First-principles data

| Formula | Case | Theory | Remark | Site-projected s spin magnetisation (PAW sphere) [electrons] | p-orbital spin population in the atom's PAW sphere [electrons] | d-projected spin population within the atomic PAW sphere [electrons] |
|---|---|---|---|---|---|---|
| amorphous InGaZnO4 of low density (5.24 g/cm³) | Zn atom (neighbours O at 1.87 and 1.91 Å; nearest metal In at 2.91 Å; 1.84 Å from the defect) at an O vacancy with one H 3.8 Å away (charge 0; as H on metal; the missing O was bonded to 1 In and 2 Zn; the metals nearest to the vacant site are Zn at 1.8 Å, In at 1.9 Å, Zn at 2.1 Å, Zn at 2.5 Å and Zn at 3.2 Å) | LAK on r²SCAN geometries | a learned potential made the glass; this form is never the stable one in HSE06 | 0.046 | 0.049 | 0.008 |